Simulation summary

Compound	System	Theory	Remark	Result
silicon–bismuth neutral-atom pair in isolation	lowest electronic state found, the interaction energy over the bare nuclei's repulsion	scalar-relativistic r²SCAN	not checked against measurements; lacks spin-orbit coupling, which matters here	screening function at an interatomic distance of 1.6 Å 0.00102; screening function at an interatomic distance of 1.8 Å 0.000285; screening function at an interatomic distance of 2 Å -0.000112; screening function at an interatomic distance of 2.2 Å -0.000292
indium zinc oxide (amorphous, 1 In per 3 Zn)	Zn atom (neighbours O at 1.92, 1.97, 1.97 and 2.09 Å; nearest metal Zn at 2.89 Å; 2.38 Å from the defect) at interstitial H (charge 0; as H on metal; nearest metals Zn at 1.8 Å, Zn at 1.8 Å, Zn at 2.4 Å, Zn at 3.0 Å and Zn at 3.1 Å)	LAK on r²SCAN geometries	a learned potential made the glass; the structure isn't a minimum in HSE06; the isotropic part lacks core polarization; this form is never the stable one in HSE06	zinc-67 isotropic hyperfine constant -11.9 MHz; ⁶⁷Zn HFC tensor principal value of least magnitude -11.4 MHz; intermediate-magnitude ⁶⁷Zn A-tensor principal component -11.6 MHz; ⁶⁷Zn hyperfine coupling Azz (largest-magnitude principal value) -12.6 MHz
hexagonal wurtzite AlN containing scandium on 41.7% of cation sites, arranged as whole columns along [0001]	stress-free, Al28Sc20N48 cell, single domain	DFT-LDA	-	e33 3.47 C/m2; e31 -0.90 C/m2; e15 -0.22 C/m2; e31,eff of a substrate-clamped thin film -4.22 C/m2
dissociative electron attachment to gas-phase TiCl2(OH)2 yielding Cl⁻ and TiCl(OH)2	-	r²SCAN-D4//ωB97X-D3(BJ)	not checked against measurements	Eth (thermochemical, 0 K) 0.79 eV
complex formation in water (C4H6O6 + [MoO4]²⁻ → [MoO2(C4H3O6)(OH)(H2O)]²⁻)	ligand, in any protonation state: L-tartrate	DLPNO-CCSD(T)/CBS//B3LYP-D4 plus ωB97M-V/SMD solvation with no outer waters	not checked against measurements, and ωB97M-V/SMD's mean absolute error on binding constants is 8.1 log units	log K at 25 °C 10.5
aqueous cleavage of the Si-O bond of SiF2-O in the ring SiF2O(SiH2O)4 (a cluster model of SiO2) by water (helped by H3PO4)	3 further explicit waters, etchant at 1 mol/L, associative path	LC-ωPBE-D3(BJ)/SMD//B3LYP-D4	this method missed its lab check	Gibbs free energy barrier at 25 °C (largest rise from the reactants or any preceding minimum) 57.8 kJ/mol; log10(k_Eyring/s⁻¹) per bond at 25 °C with 1 mol/L etchant 2.7
otherwise H-covered AlN(0001)	reaction GaCH3(g) + NH2* → NH(GaH(CH3))* (insertion in a surface bond) at a surface Al atom, H on three top atoms in four, a neighbouring Al bears H, 1.00 nm² cell	r²SCAN+rVV10	not checked against measurements; a higher saddle may lie on the way; the surface rearranged as it relaxed	transition state energy with respect to the isolated reactants -0.08 eV; reverse barrier 2.24 eV
gas-phase reaction CH3CH2OH + Si(CH3)(OSiH3)3 → CH4 + Si(OSiH3)3(OCH2CH3)	second reactant: a molecular model of a methyl; surface modeled: a low-k organosilicate	PBE0-D3(BJ)//ωB97X-D3(BJ)	not checked against measurements	enthalpy of the singlet transition state relative to the separated reactants at 298 K 153.3 kJ/mol
dissociative electron attachment to gas-phase SnCl producing Sn⁻ and Cl	-	r²SCAN-D4//ωB97X-D3(BJ)	not checked against measurements	Eth (thermochemical, 0 K) 2.60 eV
dissociative electron attachment to gas-phase GeH2(NH2)2 yielding H⁻ and GeH(NH2)2	-	PBE0-D3(BJ)//ωB97X-D3(BJ)	not checked against measurements	Eth (thermochemical, 0 K) 2.70 eV
Si–O bond-breaking reaction of the H2PO4⁻ anion with the silylated oxide or low-κ film model cluster Si(CH3)3-OSi(OH)3 in water	3 further explicit waters, etchant at 1 mol/L, direct path with no adduct	ωB97M-V/C-PCM//B3LYP-D4	this method missed its lab check	Gibbs free energy barrier at 25 °C (largest rise from the reactants or any preceding minimum) 118.2 kJ/mol; log10(k_Eyring/s⁻¹) per bond at 25 °C with 1 mol/L etchant -7.9
clean tungsten (110) surface	reaction Hf(NMe2)4 → Hf(NMe2)3* + NMe2* (Hf(NMe2)4 = tetrakis(dimethylamido)hafnium) at a full inhibitor layer of acetic acid (bound by AcOH → C2H3O2* + ½ H2; 7.4 per nm²), less one molecule per cell,, 1.48 nm² cell	r²SCAN+rVV10	not checked against measurements; from a constrained structure, not a true saddle; the inhibitors move aside, over an unknown barrier	TS energy relative to separated reactants 3.14 eV; activation energy Ea referenced to the adsorbed state 3.67 eV; ETS(inhibited) − ETS(uninhibited), each at its best site 6.72 eV
the reaction Ru(PhEt)(chd)* → Ru(cyclo[C(CHCH3)CHCHCHCHCH])(chd)* + H* on Ru(0001) precovered with 5.0 H per nm²	1.59 nm² cell, PhEt: ethylbenzene, chd: 1,3-cyclohexadiene	RPBE//rev-vdW-DF2	the search may have missed a lower arrangement of the layer	transition-state energy relative to that on the clean surface, both referenced to the gas phase 0.14 eV
rutile-structured TiO2 with 2 gadolinium substituted for titanium and 1 missing oxygen atom per 8 formula units	lowest arrangement found, stress-free, space group C2	HSE06 on r²SCAN+rVV10 geometries	not checked against measurements; 4f levels left out	theoretical Eg 4.19 eV
amorphous InGaZnO4	O atom (bonded to 3 In; to 3 In and 1 Ga without the defect; 1.60 Å from the defect) at an O vacancy (charge +2; the missing O was bonded to 2 In and 1 Zn; nearest metals In at 1.9 Å, In at 2.3 Å, Zn at 2.4 Å, Ga at 3.4 Å and Ga at 3.5 Å)	LAK on r²SCAN geometries	such values missed their lab check; a learned potential made the glass; includes a lasting rearrangement of the glass	¹⁷O QCC (C_Q) 5.17 MHz
the intermediate in the aqueous cleavage of the Si-O bond of Si(OH)3-OHf(OH)3 (a cluster model of a silicate of Hf) by HF2⁻	3 further explicit waters, etchant at 1 mol/L, associative path; at this point: adduct	ωB97M-V/SMD//B3LYP-D4	-	WBI(Si–O_leaving) 0.41; IAO atomic charge at the Si centre 1.90 e; IAO-derived partial atomic charge on the O being displaced -0.82 e; Wiberg bond index (WBI) for the new Si-F bond 0.49